Calculated properties

| Crystal | Symmetry | Theory | Enthalpy of formation [eV per atom] |
|---|---|---|---|
| W5NbAl2 | P-4m2 | optB88-vdW | -0.11 |
| AlCuIr2 | Fm-3m | MS0 | -0.37 |
| Hf3InN | Pm-3m | MS-B86bl | -0.71 |
| Ru2Sc3Si | P4/mmm | optPBE-vdW | -0.66 |